DFT results

| compound | symmetry | theory | absorption of a small sphere in water (400 to 700 nm) [μm²/μm³] | absorption of a small sphere in water (700 to 1350 nm) [μm²/μm³] |
|---|---|---|---|---|
| TiRhGe | P-62m | DFT-r2SCAN | 11 | 4.2 |
| HoRhGe2 | Immm | DFT-r2SCAN | 14 | 6.6 |